aqueous cleavage of the Si-N bond of Si(OPO(OH)2)(OH)2-NHSiH3 (a cluster model of nitride in phosphoric acid) by OH⁻ with N(CH3)4⁺, microsolvated by 3 additional H2O, c(preassociated etchant) = 1 mol/L, competing associative path, not the lowest path found by ωB97M-V/SMD//B3LYP-D4 (remark: this method missed its lab check; ωB97M-V's Si-N barriers are far below those from measured etch rates) → Gibbs energy barrier at 25 °C (largest rise from the reactants or any minimum reached first) 60.7 kJ/mol
hexagonal NbB2 (space group P6/mmm), interstitial germanium diffusion by DFT (r2SCAN) → magnetic moment of Ge (in the lowest state) 0 μB, relaxation volume (in the lowest state) 22.1 Å³, shortest Ge-B distance (in the lowest state) 1.99 Å
β-ZrF4 (-111) facet, ligand transfer F* + Zn(C2H5)2 → C2H5* + ZnF(C2H5), which hands C2H5 to a top Zr atom (originally bonded to 6 F), surface area of 1.80 nm² per cell by ωB97M-V//r2SCAN+rVV10 (remark: r2SCAN+rVV10 missed its lab check on barriers; a lower path may exist; the product has a lower form) → overall barrier (largest rise from any state to a later one, desorption included) 2.55 eV
amorphous InGaO_x (In/Ga = 1/2), O atom (bonded to 3 Ga; 2.33 Å from the defect) at an O vacancy holding one H (charge -1; as H on metal; the missing O was bonded to 2 Ga; nearest metals Ga at 1.4 Å, Ga at 1.7 Å, Ga at 2.6 Å, In at 2.9 Å and In at 3.5 Å) by HSE06 on r2SCAN geometries (remark: such values missed their lab check; a learned potential made the glass; metals trap two of the electrons, and in HSE06 such forms are almost never as stable as charge +1) → quadrupole coupling C_Q of ¹⁷O 4.52 MHz